First-principles data

DFT-HSE06 run on Co1 Cs2 Pd2 S4 (space group Fmmm), neutral cesium vacancy (V_Cs), 36-atom simulation cell, with respect to the elemental phases (remark: doubtful: it includes the strain energy of another functional's geometry) finished: defect formation enthalpy ΔHf = 2.2 eV